Task: estimate the HSE result for Ru3Zr2GeSi3 [Amm2].
Answer: calculated bandgap energy 0.00 eV

Q: What does HSE give for Ca2Pd3Au [R-3m]?
A: The lowest zone-centre optic mode frequency (negative when imaginary) is 46.86 cm⁻¹.

Task: estimate the r²SCAN result for Nb3C2 [P4/mbm].
Answer: average volume per atom 12.1 Å^3/atom

Q: What does LDA (VWN) give for Co2LaGe2 [I4/mmm] (constrained to the LaAu2Ge2 lattice)?
A: The magnetization M is 0.30 μ_B/atom.